DFT results

[MACE-MPA-0 (machine-learned potential)] MnSbSe2I in C2/m, +1.5% biaxial strain parallel to (001): E_strain = 2.003 meV atom⁻¹, mean in-plane stress σ_∥ (positive = tensile) = 0.742 GPa
[SevenNet-l3i5 (machine-learned potential)] Sn2Si2CGe3 in Amm2, ε = +1.5% along [010], all other strain components zero (remark: doubtful: it relaxed to a cell whose proportions differ from the given one's by over 8%): E_strain = 1.374 meV atom⁻¹, σ_uniaxial (tensile > 0) = 1.309 GPa
[PET-OMat-S (machine-learned potential)] α-cuprous aluminum tetrachloride, shear strain of +1.5% between the [001] and [110] directions: E_strain = 0.194 meV atom⁻¹, σ_shear = 0.155 GPa
[MACE-MPA-0 (machine-learned potential)] CdZn5S5Se in P3m1, +2% biaxial strain in the (11-20) plane: E_strain = 6.117 meV atom⁻¹, mean in-plane stress σ_∥ (positive = tensile) = 2.232 GPa